Calculated properties

According to PBEsol on r2SCAN+rVV10 geometries, layered perovskite Sr3Ti2O7 (Ruddlesden-Popper type) with Ba occupying 1 of the Sr sites in every 2 formula units (stress-free, space group Cmmm, the ideal Ruddlesden-Popper cell's axes a ≤ b) (remark: not checked against measurements) has a ⟨Z*_aa⟩ of Sr of 2.41 e, a mean Born effective charge Z*_bb of Sr of 2.41 e, an average Born effective charge of Sr along the c axis of 2.80 e, a ⟨Z*_aa⟩ of Ba of 2.80 e, a mean Born effective charge Z*_bb of Ba of 2.80 e and an average Born effective charge of Ba along the c axis of 2.31 e.
According to r2SCAN+rVV10, tetragonal (P42/nmc) Hf0.5Zr0.5O2 with Ce on 18.8% of the cation sites (stress-free, one quasi-random Hf13Zr13Ce6O64 cell) (remark: the tetragonal cell is distorted, and is tetragonal only on average) has a density of 8.022 g/cm³ and an effective polar vibrational mode frequency of 248 1/cm.
At the HISS level, a Si dangling bond (backed by two Si and one Ge, a model of the Pb1 centre) near the interface of SiO2 on pseudomorphic Si0.75Ge0.25(001) with the in-plane lattice constant of Si (1.0 Å into the Si0.75Ge0.25 from interface 1, total charge 0, reaction: Si• + HCl → Si-Cl + H) (remark: one path at one site in one model; not checked against measurements) shows a formation energy of the initial state from the neutral dangling bond and gas-phase HCl of 0.17 eV, a ΔE_FS vs. DB⁰ + HCl(g) of 1.41 eV and a reaction energy from isolated reactants to isolated products of 1.39 eV.
At the r2SCAN+rVV10//rev-vdW-DF2 level, SiH2Cl2* → SiH2Cl* + Cl* on I-precovered, Si-terminated NbSi2(10-12) (5.2 I/nm²) (surface cell area 1.53 nm²) (remark: not checked against measurements; the surface itself rearranges) shows an energy of reaction with all species adsorbed separately of -0.59 eV.
According to r2SCAN with HSE06 band edges, Y_C in beta-silicon carbide (growth conditions chosen to minimise the dopant's formation energy, chemical potentials of -1.62 eV (Y) and -0.4 eV (C) referenced to the elements) (remark: not converged with the cell's size; not checked against measurements) has a formation energy in the +2 charge state with the Fermi level at the valence band maximum of 7.94 eV, a formation energy in the +1 charge state with the Fermi level at the valence band maximum of 9.68 eV, a formation energy in the 0 charge state with the Fermi level at the valence band maximum of 11.44 eV, a formation energy in the -1 charge state with the Fermi level at the valence band maximum of 13.99 eV and an energy of defect formation with the Fermi level at the gap centre of 10.16 eV.
At the ωB97X-D3(BJ) level, the reactant-side complex (gas-phase oxidative addition, RhCl(CO) + SiH2Cl2 → RhH(SiHCl2)Cl(CO)) (total spin 1) shows an entropy relative to the separated reactants at 298 K and 1 bar of -145.1 J/(mol K), a r(Rh–Cl) for the extra bond linking the two reactants of 2.76 angstrom, a MBO of the extra Rh–Cl bond between the two reactants of 0.22, a sum of Hirshfeld charges on the atoms of the first reactant of -0.16 e and a summed atomic spin populations Σρ_spin of the reactant 1 fragment of 1.87.
According to HSE06, O interstitial in amorphous In2O3 (peroxo species when q = 0, r(O–In) = 2.17, 2.46, 2.46 Å and, for the partner atom, r(O′–In) = 2.12, 2.22 Å) (remark: a learned potential made the glass; not checked against measurements, and a related check on crystals missed; a single hole may be bound too weakly; one site in one model; includes a lasting rearrangement of the glass) has a (0/-) level's depth below the conduction band minimum of -0.10 eV, a (-/2-) level's depth below the conduction band minimum of 0.79 eV, a (0/-) level relative to the valence band maximum of 2.13 eV and a (-/2-) level relative to the valence band maximum of 1.24 eV.
According to PBEsol, LuPt [Pnma] (r2SCAN-relaxed structure, b < c < a) has a resistivity–mean free path product for transport along a, constant-λ approximation of 14.6 ×10⁻¹⁶ Ω m², a b-axis ρ₀λ figure of merit in the constant-mean-free-path approximation of 11.8 ×10⁻¹⁶ Ω m², a (ρ₀λ)_c, constant mean free path of 22.1 ×10⁻¹⁶ Ω m² and a resistivity times electron mean free path (same λ for all states, from the directional mean of the conductivity) of 15.1 ×10⁻¹⁶ Ω m².